Calculated properties

compound, space group, system, method, remark, result, lab value
Hg2PdHf, P4/mmm, -, r2SCAN, doubtful, average vF 4.765 10⁵ m/s, -
La3RuSn, Pm-3m, -, SCAN, -, mean atomic volume 31.7 A^3/atom, -
Kr, Fm-3m, -, mBEEF, doubtful, mh* (harmonic average over directions) 2.902 mₑ, -
Zn2Hg2STe3, P3m1, -, HSE06, -, calculated band-gap energy 0.31 eV, -
PtMnFe2, Fm-3m, -, r2SCAN, -, density of electronic states g(E) within roughly 0.2 eV on either side of the Fermi level 0.705 states/eV per atom; average vF 3.762 10⁵ m/s; spin polarisation of the electronic states near the Fermi level -61.59 %; maximum local spin moment 3.520 μ_B, -
ZnPt6Re, P4/mmm, -, PBEsol, -, density of electronic states g(E) within roughly 0.2 eV on either side of the Fermi level 0.768 states/eV per atom, -
SnInPtCa, Cmc21, pressure: 2 GPa, r2SCAN, -, density of electronic states g(E) within roughly 0.2 eV on either side of the Fermi level 0.320 states/eV per atom; shear modulus (VRH average) 40.94 GPa; Hill-averaged Young's modulus 106.2 GPa; Voigt-Reuss-Hill Poisson ratio ν_VRH 0.297; vL (polycrystal) 4.009 km/s; transverse sound velocity vt of the polycrystalline aggregate 2.155 km/s, -
Ta2SrSb2O11, Cm, -, mTASK, doubtful, mh* (harmonic average over directions) 8.373 mₑ, -
ZnMgS2, P3m1, -, LDA, -, mean atomic volume 20.7 A^3/atom, -
ReGdBa2O6, Fm-3m, -, PBE+U, -, mean atomic volume 15.4 A^3/atom, -
AlIn3Sb3P, P3m1, -, PBEsol, -, E_form -0.07 eV atom⁻¹, -
L12 AuCu3, Pm-3m, -, SevenNet-0 (machine-learned potential), -, shear modulus (VRH average) 39.27 GPa; Hill-averaged Young's modulus 107.8 GPa; c11 176.9 GPa; c12 123.7 GPa; c44 50.98 GPa; Voigt-Reuss-Hill Poisson ratio ν_VRH 0.373, "C11 190.7 GPa (single crystal), C12 138.3 GPa (single crystal), C44 66.3 GPa (single crystal); AuCu3 (fcc, Fm-3m): Young's modulus 114.74 GPa (polycrystal)"
Al5Ti3Pt2, P4/mmm, -, MACE-MPA-0 (machine-learned potential), without LO-TO splitting, highest-frequency Γ mode without LO–TO splitting 303 cm⁻¹, -
Ga2Ni4FeMn, P4/mmm, -, HISS, -, calculated band-gap energy 0.00 eV, -
KRhS2, R3m, -, HSE06, -, calculated band-gap energy 2.23 eV, -
RhThAs, F-43m, -, PBEsol, -, median optical transition energy 2.763 eV, -